Calculated properties

Compound, Space group, Functional, Remark, Bulk modulus [GPa]
orthorhombic BaSc2Zn2 intermetallic, "Cmmm, orthorhombic", DFT (PBEsol), -, 33
tetragonal Sr4Zn intermetallic, "I4/mmm, tetragonal", DFT (PBEsol), -, 17
trigonal Cd4Zn4S5Se3, "P3m1, trigonal", PET-MAD-S 1.6 (machine-learned potential), -, 60
Sr2AsCl, R-3m, PBEsol+D3, -, 33
NaGaSTe, Cc, MACE-MPA-0+D3(BJ) (machine-learned potential), doubtful: it relaxed to a cell whose proportions differ from the given one's by over 8%, 29
hexagonal NbIrGe (niobium iridium germanide), "P-6m2, hexagonal", MACE-MPA-0 (machine-learned potential), -, 268
monoclinic In5GaTe4 (indium gallium telluride), "C2/m, monoclinic", DFT (PBEsol), -, 38
tetragonal Y3CoNi2 intermetallic, "P4/mmm, tetragonal", DFT (PBEsol), -, 94
Sr2NiCuP2, P-6m2, SevenNet-l3i5 (machine-learned potential), -, 69
trigonal Pt2CuB (platinum copper boride), "P-3m1, trigonal", DFT (PBEsol), -, 202
Pt2Se2ClF3, P1, rVV10, -, 27
orthorhombic CuZnBi intermetallic, "Cmcm, orthorhombic", rVV10, -, 46
hexagonal Ti2TaCu6 intermetallic, "P6/mmm, hexagonal", DFT (PBEsol), -, 169
GaB2N2P, I-4m2, DFT (PBEsol), -, 214
KCuS, P-6m2, PET-OMat-S (machine-learned potential), -, 44
tetragonal Mg3SnS4 (magnesium tin sulfide), "P4/mmm, tetragonal", hybrid DFT (HSE06), -, 69